Computed values

[r²SCAN] ZrNb3Mn4Si4 in Pm, (001) surface: surface energy per unit area = 2.49 J/m²
[r²SCAN+rVV10] V3As2Se3 in P2_1/m, no. 11: mass density = 5.76 g/cm3, energy above the convex hull of competing phases = 55 meV/atom, cohesive energy = 4.40 eV atom⁻¹, electronic DOS g(EF) = 0.29 per eV per atom